Relaxed structures from a DFT study of F at the (10-13)[1-210] symmetric tilt grain boundary in hcp Ru

They can include metastable forms and reference structures, such as a clean host or a free molecule. Learned potentials proposed many of the starting structures, and made any amorphous part.

A slab (FRu132), relaxed in r2SCAN with the first 18 atoms held:
133
Lattice="8.1123 0 0 4.0562 8.2173 0 0 0 38.53" pbc="T T F"
Ru 3.381 5.483 18.54
Ru 6.085 5.483 18.54
Ru 8.789 5.483 18.54
Ru 2.029 1.065 18.611
Ru 4.733 1.065 18.611
Ru 7.437 1.065 18.611
Ru 2.029 3.547 19.868
Ru 4.733 3.547 19.868
Ru 7.437 3.547 19.868
Ru 4.733 7.319 19.875
Ru 7.437 7.319 19.875
Ru 10.141 7.319 19.875
Ru 2.029 1.07 21.126
Ru 4.733 1.07 21.126
Ru 7.437 1.07 21.126
Ru 3.381 5.483 21.204
Ru 6.085 5.483 21.204
Ru 8.789 5.483 21.204
F 3.383 0.867 4.91
Ru 1.959 0.881 6.428
Ru 4.805 0.881 6.426
Ru 7.438 0.891 6.511
Ru 4.728 4.679 6.702
Ru 7.436 4.659 6.695
Ru 10.143 4.679 6.701
Ru 4.736 7.178 7.526
Ru 10.136 7.179 7.526
Ru 7.436 7.135 7.572
Ru 6.073 2.707 7.716
Ru 8.802 2.707 7.716
Ru 3.381 2.727 7.759
Ru 3.38 5.124 8.791
Ru 6.088 5.121 8.788
Ru 8.785 5.12 8.788
Ru 7.436 0.649 8.999
Ru 2.023 0.658 8.972
Ru 4.737 0.658 8.971
Ru 2.026 3.113 9.995
Ru 4.733 3.112 9.996
Ru 7.436 3.12 9.99
Ru 4.732 6.894 10.193
Ru 7.436 6.9 10.183
Ru 10.141 6.894 10.192
Ru 0.681 1.114 11.202
Ru 3.381 1.128 11.218
Ru 6.08 1.114 11.202
Ru 3.38 4.878 11.408
Ru 6.085 4.873 11.403
Ru 8.787 4.874 11.404
Ru 6.086 7.314 12.407
Ru 8.787 7.314 12.406
Ru 11.493 7.313 12.407
Ru 2.026 2.889 12.632
Ru 4.733 2.889 12.632
Ru 7.436 2.885 12.628
Ru 4.734 5.335 13.647
Ru 7.437 5.335 13.649
Ru 10.14 5.335 13.647
Ru 0.675 0.889 13.836
Ru 3.38 0.889 13.835
Ru 6.085 0.889 13.836
Ru 3.381 3.336 14.873
Ru 6.085 3.333 14.867
Ru 8.789 3.333 14.867
Ru 6.084 7.102 15.045
Ru 8.788 7.102 15.045
Ru 11.492 7.103 15.047
Ru 2.029 1.336 16.025
Ru 4.733 1.336 16.025
Ru 7.437 1.336 16.025
Ru 4.733 5.094 16.297
Ru 7.436 5.094 16.296
Ru 10.14 5.094 16.297
Ru 4.733 7.535 17.25
Ru 7.437 7.535 17.25
Ru 10.141 7.535 17.25
Ru 3.379 3.08 17.547
Ru 6.084 3.081 17.549
Ru 8.787 3.081 17.549
Ru 3.379 3.079 22.199
Ru 6.083 3.079 22.199
Ru 8.788 3.079 22.199
Ru 4.733 7.538 22.492
Ru 7.437 7.538 22.492
Ru 10.141 7.538 22.492
Ru 4.732 5.104 23.445
Ru 7.437 5.104 23.445
Ru 10.141 5.104 23.445
Ru 2.029 1.346 23.711
Ru 4.733 1.346 23.711
Ru 7.437 1.346 23.711
Ru 6.085 7.109 24.688
Ru 8.789 7.109 24.688
Ru 11.493 7.109 24.688
Ru 3.381 3.345 24.869
Ru 6.085 3.345 24.869
Ru 8.789 3.345 24.869
Ru 0.676 0.888 25.909
Ru 3.38 0.888 25.909
Ru 6.084 0.888 25.909
Ru 4.733 5.324 26.107
Ru 7.437 5.324 26.107
Ru 10.141 5.324 26.107
Ru 2.028 2.881 27.115
Ru 4.732 2.881 27.115
Ru 7.437 2.881 27.115
Ru 6.085 7.331 27.326
Ru 8.789 7.331 27.326
Ru 11.494 7.331 27.326
Ru 3.381 4.897 28.337
Ru 6.085 4.897 28.337
Ru 8.789 4.897 28.337
Ru 0.676 1.12 28.539
Ru 3.38 1.12 28.539
Ru 6.085 1.12 28.539
Ru 4.733 6.872 29.543
Ru 7.437 6.872 29.543
Ru 10.141 6.872 29.543
Ru 2.029 3.127 29.728
Ru 4.733 3.127 29.728
Ru 7.437 3.127 29.728
Ru 2.03 0.725 30.812
Ru 4.734 0.725 30.812
Ru 7.438 0.725 30.812
Ru 3.381 5.176 30.997
Ru 6.085 5.176 30.997
Ru 8.789 5.176 30.997
Ru 3.381 2.684 31.823
Ru 6.085 2.685 31.823
Ru 8.789 2.684 31.823
Ru 4.734 7.115 32.036
Ru 7.438 7.115 32.036
Ru 10.142 7.115 32.036

A slab (FRu132), relaxed in r2SCAN with the first 18 atoms held:
133
Lattice="8.1123 0 0 4.0562 8.2173 0 0 0 38.53" pbc="T T F"
Ru 3.381 5.483 18.54
Ru 6.085 5.483 18.54
Ru 8.789 5.483 18.54
Ru 2.029 1.065 18.611
Ru 4.733 1.065 18.611
Ru 7.437 1.065 18.611
Ru 2.029 3.547 19.868
Ru 4.733 3.547 19.868
Ru 7.437 3.547 19.868
Ru 4.733 7.319 19.875
Ru 7.437 7.319 19.875
Ru 10.141 7.319 19.875
Ru 2.029 1.07 21.126
Ru 4.733 1.07 21.126
Ru 7.437 1.07 21.126
Ru 3.381 5.483 21.204
Ru 6.085 5.483 21.204
Ru 8.789 5.483 21.204
F 8.795 4.879 5.041
Ru 2.039 0.888 6.497
Ru 4.741 0.894 6.495
Ru 7.442 0.886 6.496
Ru 7.456 4.644 6.654
Ru 10.131 4.645 6.654
Ru 4.739 4.675 6.691
Ru 4.739 7.17 7.542
Ru 7.437 7.17 7.553
Ru 10.152 7.17 7.554
Ru 3.377 2.733 7.711
Ru 6.102 2.732 7.712
Ru 8.795 2.686 7.754
Ru 3.385 5.119 8.779
Ru 6.092 5.12 8.779
Ru 8.794 5.111 8.781
Ru 4.738 0.646 8.984
Ru 2.037 0.652 8.987
Ru 7.44 0.653 8.987
Ru 2.037 3.12 9.997
Ru 4.737 3.119 9.984
Ru 7.437 3.12 9.997
Ru 4.737 6.91 10.2
Ru 7.441 6.889 10.191
Ru 10.147 6.889 10.191
Ru 0.682 1.121 11.213
Ru 3.387 1.119 11.21
Ru 6.089 1.118 11.21
Ru 3.385 4.877 11.402
Ru 6.088 4.877 11.402
Ru 8.793 4.873 11.4
Ru 6.09 7.314 12.407
Ru 8.793 7.315 12.406
Ru 11.496 7.314 12.407
Ru 2.033 2.889 12.632
Ru 4.736 2.89 12.63
Ru 7.439 2.889 12.632
Ru 4.736 5.336 13.648
Ru 7.44 5.335 13.646
Ru 10.145 5.335 13.646
Ru 0.679 0.891 13.836
Ru 3.384 0.889 13.836
Ru 6.087 0.889 13.836
Ru 3.384 3.334 14.868
Ru 6.088 3.334 14.869
Ru 8.792 3.334 14.87
Ru 6.086 7.101 15.046
Ru 8.791 7.101 15.045
Ru 11.495 7.101 15.046
Ru 2.031 1.335 16.024
Ru 4.735 1.336 16.025
Ru 7.439 1.335 16.024
Ru 4.734 5.095 16.296
Ru 7.438 5.094 16.296
Ru 10.142 5.094 16.296
Ru 7.438 7.535 17.25
Ru 10.142 7.535 17.25
Ru 4.734 7.535 17.25
Ru 3.38 3.081 17.55
Ru 6.085 3.081 17.55
Ru 8.789 3.082 17.552
Ru 3.379 3.079 22.199
Ru 6.084 3.079 22.199
Ru 8.788 3.079 22.199
Ru 4.733 7.538 22.492
Ru 7.437 7.538 22.492
Ru 10.141 7.538 22.493
Ru 4.733 5.104 23.445
Ru 7.437 5.104 23.445
Ru 10.141 5.104 23.445
Ru 2.029 1.346 23.711
Ru 4.733 1.346 23.711
Ru 7.438 1.346 23.711
Ru 6.086 7.109 24.688
Ru 8.79 7.109 24.688
Ru 11.494 7.109 24.688
Ru 3.382 3.345 24.87
Ru 6.086 3.345 24.869
Ru 8.79 3.345 24.869
Ru 0.677 0.888 25.909
Ru 3.381 0.889 25.909
Ru 6.085 0.888 25.909
Ru 4.734 5.324 26.107
Ru 7.438 5.324 26.107
Ru 10.142 5.324 26.107
Ru 2.03 2.882 27.115
Ru 4.734 2.881 27.115
Ru 7.438 2.882 27.115
Ru 6.087 7.331 27.326
Ru 8.791 7.331 27.326
Ru 11.495 7.331 27.326
Ru 3.382 4.897 28.337
Ru 6.087 4.897 28.337
Ru 8.791 4.897 28.337
Ru 0.678 1.12 28.539
Ru 3.382 1.12 28.54
Ru 6.086 1.12 28.539
Ru 4.735 6.871 29.543
Ru 7.439 6.872 29.543
Ru 10.143 6.872 29.543
Ru 2.031 3.127 29.728
Ru 4.735 3.127 29.728
Ru 7.439 3.127 29.728
Ru 2.032 0.726 30.812
Ru 4.736 0.726 30.812
Ru 7.44 0.726 30.812
Ru 3.383 5.176 30.997
Ru 6.087 5.176 30.997
Ru 8.791 5.176 30.998
Ru 3.382 2.685 31.823
Ru 6.087 2.685 31.823
Ru 8.791 2.685 31.823
Ru 4.736 7.115 32.036
Ru 7.44 7.115 32.036
Ru 10.144 7.115 32.036

A slab (FRu132), relaxed in r2SCAN with the first 18 atoms held:
133
Lattice="8.1123 0 0 4.0562 8.2173 0 0 0 38.53" pbc="T T F"
Ru 3.381 5.483 18.54
Ru 6.085 5.483 18.54
Ru 8.789 5.483 18.54
Ru 2.029 1.065 18.611
Ru 4.733 1.065 18.611
Ru 7.437 1.065 18.611
Ru 2.029 3.547 19.868
Ru 4.733 3.547 19.868
Ru 7.437 3.547 19.868
Ru 4.733 7.319 19.875
Ru 7.437 7.319 19.875
Ru 10.141 7.319 19.875
Ru 2.029 1.07 21.126
Ru 4.733 1.07 21.126
Ru 7.437 1.07 21.126
Ru 3.381 5.483 21.204
Ru 6.085 5.483 21.204
Ru 8.789 5.483 21.204
F 7.421 0.68 4.514
Ru 7.439 0.917 6.401
Ru 2.062 0.89 6.502
Ru 4.702 0.889 6.502
Ru 4.737 4.685 6.698
Ru 7.436 4.681 6.696
Ru 10.137 4.686 6.698
Ru 4.729 7.188 7.529
Ru 7.437 7.16 7.534
Ru 10.146 7.188 7.53
Ru 3.382 2.729 7.704
Ru 6.099 2.701 7.717
Ru 8.778 2.701 7.717
Ru 3.381 5.121 8.788
Ru 6.085 5.115 8.786
Ru 8.79 5.116 8.786
Ru 2.024 0.65 8.993
Ru 4.738 0.651 8.993
Ru 7.438 0.657 9.011
Ru 2.03 3.117 9.987
Ru 4.73 3.117 9.987
Ru 7.436 3.113 9.994
Ru 4.736 6.898 10.18
Ru 7.438 6.891 10.193
Ru 10.138 6.898 10.18
Ru 0.679 1.121 11.212
Ru 3.381 1.115 11.208
Ru 6.083 1.121 11.212
Ru 3.381 4.87 11.402
Ru 6.086 4.872 11.405
Ru 8.788 4.872 11.405
Ru 6.084 7.311 12.407
Ru 8.791 7.311 12.407
Ru 11.493 7.313 12.403
Ru 2.029 2.889 12.632
Ru 4.732 2.888 12.632
Ru 7.437 2.893 12.636
Ru 4.731 5.335 13.648
Ru 7.437 5.336 13.648
Ru 10.143 5.335 13.648
Ru 0.676 0.888 13.836
Ru 3.381 0.887 13.834
Ru 6.085 0.888 13.836
Ru 3.381 3.331 14.867
Ru 6.084 3.333 14.87
Ru 8.79 3.333 14.869
Ru 6.084 7.101 15.045
Ru 8.788 7.101 15.045
Ru 11.492 7.101 15.044
Ru 2.029 1.335 16.025
Ru 4.733 1.335 16.025
Ru 7.437 1.336 16.026
Ru 4.732 5.094 16.297
Ru 7.436 5.094 16.296
Ru 10.141 5.094 16.297
Ru 4.733 7.535 17.25
Ru 10.141 7.534 17.25
Ru 7.437 7.535 17.25
Ru 3.38 3.081 17.55
Ru 6.083 3.081 17.548
Ru 8.788 3.081 17.548
Ru 3.379 3.079 22.199
Ru 6.083 3.079 22.199
Ru 8.788 3.079 22.199
Ru 4.733 7.538 22.492
Ru 7.437 7.538 22.492
Ru 10.141 7.538 22.492
Ru 4.733 5.104 23.445
Ru 7.437 5.104 23.445
Ru 10.141 5.104 23.445
Ru 2.029 1.346 23.71
Ru 4.733 1.346 23.71
Ru 7.437 1.346 23.711
Ru 6.085 7.109 24.688
Ru 8.789 7.109 24.688
Ru 11.494 7.109 24.688
Ru 3.381 3.345 24.869
Ru 6.085 3.345 24.869
Ru 8.79 3.345 24.869
Ru 0.676 0.889 25.909
Ru 3.38 0.888 25.909
Ru 6.085 0.889 25.908
Ru 4.733 5.324 26.107
Ru 7.438 5.324 26.107
Ru 10.142 5.324 26.107
Ru 2.029 2.882 27.115
Ru 4.733 2.882 27.115
Ru 7.437 2.882 27.115
Ru 6.086 7.331 27.326
Ru 8.79 7.331 27.326
Ru 11.494 7.331 27.326
Ru 3.381 4.897 28.337
Ru 6.086 4.897 28.337
Ru 8.79 4.897 28.337
Ru 0.677 1.12 28.539
Ru 3.381 1.12 28.539
Ru 6.085 1.12 28.539
Ru 4.734 6.872 29.542
Ru 7.438 6.872 29.542
Ru 10.142 6.872 29.542
Ru 2.03 3.127 29.728
Ru 4.734 3.127 29.728
Ru 7.438 3.127 29.728
Ru 2.031 0.726 30.812
Ru 4.735 0.726 30.812
Ru 7.439 0.726 30.812
Ru 3.381 5.176 30.997
Ru 6.086 5.176 30.997
Ru 8.79 5.176 30.997
Ru 3.381 2.685 31.823
Ru 6.085 2.685 31.823
Ru 8.79 2.685 31.823
Ru 4.735 7.115 32.035
Ru 7.439 7.115 32.035
Ru 10.143 7.115 32.035

A slab (FRu131), relaxed in r2SCAN with the first 18 atoms held:
132
Lattice="8.1123 0 0 4.0562 8.2173 0 0 0 38.53" pbc="T T F"
Ru 3.381 5.483 18.54
Ru 6.085 5.483 18.54
Ru 8.789 5.483 18.54
Ru 2.029 1.065 18.611
Ru 4.733 1.065 18.611
Ru 7.437 1.065 18.611
Ru 2.029 3.547 19.868
Ru 4.733 3.547 19.868
Ru 7.437 3.547 19.868
Ru 4.733 7.319 19.875
Ru 7.437 7.319 19.875
Ru 10.141 7.319 19.875
Ru 2.029 1.07 21.126
Ru 4.733 1.07 21.126
Ru 7.437 1.07 21.126
Ru 3.381 5.483 21.204
Ru 6.085 5.483 21.204
Ru 8.789 5.483 21.204
F 7.435 4.977 4.786
Ru 2.036 0.885 6.495
Ru 4.742 0.884 6.494
Ru 7.445 0.883 6.499
Ru 7.443 4.607 6.647
Ru 4.712 4.676 6.696
Ru 10.175 4.678 6.696
Ru 4.738 7.167 7.542
Ru 10.149 7.167 7.542
Ru 7.444 7.166 7.557
Ru 3.389 2.711 7.718
Ru 6.091 2.713 7.724
Ru 8.797 2.714 7.723
Ru 3.387 5.118 8.793
Ru 6.104 5.106 8.775
Ru 8.782 5.107 8.775
Ru 2.034 0.646 8.985
Ru 4.74 0.646 8.985
Ru 7.443 0.648 8.992
Ru 2.033 3.116 9.992
Ru 4.739 3.117 9.993
Ru 7.442 3.118 9.997
Ru 4.737 6.899 10.198
Ru 7.443 6.887 10.188
Ru 10.149 6.9 10.198
Ru 0.683 1.118 11.213
Ru 3.386 1.118 11.21
Ru 6.09 1.118 11.213
Ru 3.385 4.874 11.406
Ru 6.09 4.874 11.398
Ru 8.793 4.874 11.398
Ru 6.091 7.312 12.406
Ru 8.793 7.312 12.406
Ru 11.498 7.311 12.41
Ru 2.033 2.888 12.631
Ru 4.736 2.888 12.631
Ru 7.44 2.888 12.631
Ru 4.737 5.334 13.648
Ru 7.441 5.333 13.647
Ru 10.145 5.334 13.649
Ru 0.68 0.888 13.837
Ru 3.384 0.889 13.835
Ru 6.088 0.888 13.837
Ru 3.384 3.334 14.869
Ru 6.088 3.333 14.87
Ru 8.792 3.333 14.869
Ru 6.087 7.1 15.046
Ru 8.79 7.1 15.045
Ru 11.495 7.1 15.046
Ru 2.032 1.335 16.025
Ru 4.735 1.335 16.025
Ru 7.439 1.334 16.024
Ru 4.734 5.094 16.297
Ru 7.438 5.093 16.296
Ru 10.142 5.093 16.297
Ru 4.734 7.535 17.251
Ru 7.438 7.535 17.25
Ru 10.142 7.535 17.25
Ru 3.381 3.082 17.551
Ru 6.085 3.081 17.551
Ru 8.789 3.081 17.551
Ru 3.38 3.082 22.195
Ru 6.084 3.079 22.2
Ru 8.788 3.079 22.2
Ru 4.733 7.54 22.493
Ru 7.437 7.538 22.493
Ru 10.141 7.54 22.493
Ru 4.733 5.105 23.442
Ru 7.437 5.105 23.444
Ru 10.141 5.105 23.442
Ru 7.437 1.347 23.713
Ru 2.03 1.351 23.708
Ru 4.733 1.351 23.708
Ru 6.087 7.113 24.687
Ru 8.788 7.113 24.687
Ru 11.493 7.112 24.687
Ru 3.381 3.343 24.877
Ru 6.086 3.346 24.866
Ru 8.789 3.346 24.866
Ru 0.679 0.879 25.915
Ru 3.381 0.898 25.905
Ru 6.083 0.879 25.915
Ru 4.736 5.331 26.1
Ru 7.437 5.325 26.106
Ru 10.139 5.331 26.1
Ru 2.028 2.891 27.116
Ru 4.734 2.891 27.117
Ru 7.438 2.882 27.11
Ru 6.097 7.335 27.333
Ru 8.778 7.336 27.333
Ru 11.494 7.326 27.323
Ru 3.382 4.895 28.327
Ru 6.091 4.899 28.335
Ru 8.784 4.899 28.335
Ru 0.681 1.121 28.531
Ru 3.381 1.115 28.543
Ru 6.081 1.121 28.531
Ru 4.744 6.876 29.52
Ru 10.13 6.876 29.521
Ru 7.437 6.919 29.635
Ru 2.011 3.139 29.734
Ru 4.75 3.139 29.735
Ru 7.437 3.126 29.738
Ru 2.054 0.731 30.758
Ru 4.712 0.731 30.758
Ru 7.439 0.745 30.792
Ru 6.065 5.131 30.931
Ru 8.809 5.131 30.929
Ru 3.381 5.17 30.969
Ru 3.38 2.669 31.809
Ru 6.089 2.671 31.843
Ru 8.786 2.67 31.843
Ru 4.668 7.122 31.997
Ru 10.209 7.126 31.997

A slab (Ru132), relaxed in r2SCAN with the first 18 atoms held:
132
Lattice="8.1123 0 0 4.0562 8.2173 0 0 0 38.53" pbc="T T F"
Ru 3.381 5.483 18.54
Ru 6.085 5.483 18.54
Ru 8.789 5.483 18.54
Ru 2.029 1.065 18.611
Ru 4.733 1.065 18.611
Ru 7.437 1.065 18.611
Ru 2.029 3.547 19.868
Ru 4.733 3.547 19.868
Ru 7.437 3.547 19.868
Ru 4.733 7.319 19.875
Ru 7.437 7.319 19.875
Ru 10.141 7.319 19.875
Ru 2.029 1.07 21.126
Ru 4.733 1.07 21.126
Ru 7.437 1.07 21.126
Ru 3.381 5.483 21.204
Ru 6.085 5.483 21.204
Ru 8.789 5.483 21.204
Ru 6.085 6.579 5.549
Ru 2.029 0.855 6.475
Ru 4.746 0.893 6.481
Ru 7.427 0.893 6.481
Ru 4.747 4.725 6.665
Ru 7.423 4.724 6.666
Ru 10.143 4.659 6.703
Ru 4.692 7.14 7.528
Ru 7.479 7.139 7.529
Ru 10.141 7.177 7.544
Ru 3.375 2.705 7.708
Ru 6.086 2.709 7.697
Ru 8.796 2.706 7.708
Ru 3.379 5.114 8.797
Ru 6.086 5.112 8.788
Ru 8.793 5.114 8.796
Ru 2.029 0.656 8.988
Ru 4.744 0.666 8.989
Ru 7.427 0.666 8.989
Ru 2.029 3.113 9.984
Ru 4.731 3.125 9.992
Ru 7.439 3.125 9.991
Ru 4.731 6.895 10.188
Ru 7.439 6.895 10.188
Ru 10.141 6.909 10.205
Ru 0.674 1.115 11.205
Ru 3.385 1.114 11.204
Ru 6.086 1.118 11.209
Ru 3.38 4.869 11.406
Ru 6.085 4.877 11.405
Ru 8.79 4.87 11.406
Ru 6.086 7.322 12.415
Ru 8.787 7.311 12.404
Ru 11.496 7.312 12.404
Ru 2.028 2.892 12.634
Ru 4.732 2.89 12.629
Ru 7.437 2.89 12.629
Ru 4.733 5.337 13.649
Ru 10.141 5.335 13.648
Ru 7.438 5.337 13.65
Ru 0.676 0.888 13.831
Ru 3.382 0.888 13.831
Ru 6.085 0.887 13.836
Ru 3.381 3.332 14.865
Ru 6.085 3.333 14.869
Ru 8.79 3.332 14.865
Ru 6.084 7.101 15.048
Ru 8.789 7.101 15.047
Ru 11.492 7.101 15.047
Ru 2.029 1.337 16.024
Ru 4.733 1.337 16.025
Ru 7.438 1.337 16.025
Ru 4.732 5.093 16.296
Ru 7.437 5.094 16.296
Ru 10.141 5.098 16.3
Ru 4.733 7.535 17.251
Ru 7.438 7.536 17.251
Ru 10.141 7.537 17.252
Ru 3.38 3.081 17.549
Ru 6.084 3.081 17.548
Ru 8.788 3.081 17.549
Ru 3.38 3.082 22.194
Ru 6.084 3.078 22.2
Ru 8.788 3.078 22.199
Ru 4.734 7.539 22.493
Ru 7.437 7.537 22.493
Ru 10.141 7.539 22.493
Ru 4.733 5.104 23.442
Ru 7.437 5.103 23.444
Ru 10.141 5.104 23.442
Ru 7.437 1.346 23.714
Ru 2.03 1.35 23.708
Ru 4.733 1.35 23.708
Ru 6.087 7.111 24.687
Ru 8.788 7.111 24.687
Ru 11.493 7.11 24.687
Ru 3.381 3.341 24.877
Ru 6.086 3.344 24.866
Ru 8.789 3.344 24.866
Ru 0.679 0.877 25.915
Ru 3.381 0.895 25.905
Ru 6.083 0.877 25.915
Ru 4.737 5.329 26.1
Ru 7.438 5.322 26.106
Ru 10.139 5.328 26.1
Ru 2.029 2.889 27.116
Ru 4.734 2.889 27.116
Ru 7.438 2.88 27.109
Ru 6.097 7.333 27.333
Ru 8.779 7.333 27.333
Ru 11.494 7.324 27.323
Ru 3.382 4.893 28.327
Ru 6.091 4.896 28.335
Ru 8.785 4.896 28.335
Ru 0.681 1.118 28.531
Ru 3.382 1.112 28.542
Ru 6.082 1.118 28.531
Ru 4.745 6.873 29.52
Ru 10.131 6.873 29.521
Ru 7.437 6.915 29.635
Ru 2.011 3.136 29.734
Ru 4.751 3.136 29.735
Ru 7.438 3.123 29.738
Ru 2.055 0.728 30.757
Ru 4.712 0.728 30.758
Ru 7.44 0.742 30.791
Ru 6.066 5.128 30.93
Ru 8.81 5.127 30.929
Ru 3.381 5.167 30.968
Ru 3.381 2.665 31.809
Ru 6.09 2.668 31.843
Ru 8.786 2.667 31.843
Ru 4.668 7.119 31.997
Ru 10.209 7.122 31.997

A slab (FRu131), relaxed in r2SCAN with the first 18 atoms held:
132
Lattice="8.1123 0 0 4.0562 8.2173 0 0 0 38.53" pbc="T T F"
Ru 3.381 5.483 18.54
Ru 6.085 5.483 18.54
Ru 8.789 5.483 18.54
Ru 2.029 1.065 18.611
Ru 4.733 1.065 18.611
Ru 7.437 1.065 18.611
Ru 2.029 3.547 19.868
Ru 4.733 3.547 19.868
Ru 7.437 3.547 19.868
Ru 4.733 7.319 19.875
Ru 7.437 7.319 19.875
Ru 10.141 7.319 19.875
Ru 2.029 1.07 21.126
Ru 4.733 1.07 21.126
Ru 7.437 1.07 21.126
Ru 3.381 5.483 21.204
Ru 6.085 5.483 21.204
Ru 8.789 5.483 21.204
Ru 2.031 0.895 6.493
Ru 4.735 0.895 6.493
Ru 7.439 0.895 6.493
Ru 4.733 4.678 6.702
Ru 7.437 4.678 6.702
Ru 10.141 4.678 6.702
Ru 4.734 7.171 7.528
Ru 7.438 7.171 7.528
Ru 10.142 7.171 7.527
Ru 3.383 2.721 7.715
Ru 6.087 2.721 7.715
Ru 8.791 2.721 7.716
Ru 3.382 5.123 8.794
Ru 6.086 5.123 8.794
Ru 8.79 5.123 8.794
Ru 2.03 0.652 8.986
Ru 4.734 0.651 8.986
Ru 7.438 0.652 8.985
Ru 2.029 3.119 9.994
Ru 4.733 3.119 9.994
Ru 7.437 3.119 9.994
Ru 4.734 6.897 10.19
Ru 7.438 6.898 10.19
Ru 10.142 6.897 10.19
Ru 0.678 1.118 11.206
Ru 3.382 1.118 11.207
Ru 6.086 1.118 11.206
Ru 3.381 4.874 11.407
Ru 6.085 4.874 11.407
Ru 8.789 4.874 11.407
Ru 6.086 7.314 12.406
Ru 8.79 7.314 12.406
Ru 11.494 7.314 12.406
Ru 2.028 2.89 12.632
Ru 4.733 2.89 12.632
Ru 7.437 2.89 12.632
Ru 4.733 5.337 13.649
Ru 7.437 5.336 13.649
Ru 10.142 5.337 13.649
Ru 0.677 0.89 13.834
Ru 3.381 0.89 13.834
Ru 6.085 0.89 13.834
Ru 3.381 3.334 14.868
Ru 6.085 3.334 14.869
Ru 8.79 3.334 14.869
Ru 6.084 7.103 15.046
Ru 8.788 7.103 15.046
Ru 11.493 7.103 15.047
Ru 2.029 1.336 16.025
Ru 4.733 1.336 16.025
Ru 7.437 1.336 16.024
Ru 4.732 5.094 16.297
Ru 7.437 5.095 16.297
Ru 10.141 5.094 16.297
Ru 4.733 7.535 17.25
Ru 7.437 7.535 17.25
Ru 10.141 7.535 17.25
Ru 3.38 3.081 17.549
Ru 6.084 3.081 17.549
Ru 8.788 3.081 17.549
Ru 3.38 3.083 22.193
Ru 6.084 3.078 22.199
Ru 8.787 3.078 22.2
Ru 4.733 7.539 22.492
Ru 7.437 7.538 22.492
Ru 10.142 7.54 22.492
Ru 4.732 5.103 23.444
Ru 7.437 5.103 23.444
Ru 10.142 5.103 23.443
Ru 2.029 1.348 23.708
Ru 4.734 1.348 23.708
Ru 7.437 1.345 23.714
Ru 6.085 7.11 24.685
Ru 8.789 7.11 24.685
Ru 11.493 7.107 24.689
Ru 3.381 3.34 24.88
Ru 6.087 3.344 24.868
Ru 8.788 3.344 24.868
Ru 0.678 0.877 25.914
Ru 3.381 0.897 25.9
Ru 6.083 0.877 25.914
Ru 4.739 5.327 26.104
Ru 7.437 5.328 26.097
Ru 10.136 5.326 26.104
Ru 2.028 2.889 27.117
Ru 4.733 2.888 27.117
Ru 7.437 2.885 27.115
Ru 6.094 7.329 27.325
Ru 8.782 7.33 27.326
Ru 11.494 7.326 27.328
Ru 3.382 4.894 28.328
Ru 6.088 4.892 28.352
Ru 8.788 4.892 28.352
Ru 0.683 1.118 28.525
Ru 3.381 1.106 28.538
Ru 6.08 1.119 28.525
Ru 4.753 6.864 29.521
Ru 10.122 6.864 29.522
Ru 7.437 6.92 29.585
Ru 2.01 3.138 29.738
Ru 4.751 3.138 29.739
Ru 7.437 3.116 29.751
Ru 2.057 0.727 30.745
Ru 4.709 0.727 30.745
Ru 7.438 0.729 30.769
Ru 6.032 5.123 30.97
Ru 8.842 5.123 30.969
Ru 3.381 5.179 30.967
Ru 6.071 2.599 31.848
Ru 8.805 2.6 31.848
Ru 3.38 2.654 31.811
Ru 4.653 7.148 32.003
Ru 10.224 7.148 32.004
F 7.439 5.363 32.543
